First-principles data

According to rev-vdW-DF2, the band of the O-H stretch of weakly hydrogen-bonded OH bonded to Si (3 modes per cell) at the reacting site before the step La-O-H* + HfCl4 → La-O-HfCl3* + HCl (earlier: LaCp3 binds at O-H and loses Cp as CpH, then H2O replaces the grafted group's Cp with OH, releasing CpH (twice)) on alpha-cristobalite SiO2 (101) surface carrying 4.9 × 10¹⁴ single silanols/cm² (1.6 nm² cell) (remark: other bonds also changed, which the equation doesn't show) has a mean length of the stretching bonds of 0.975 Å.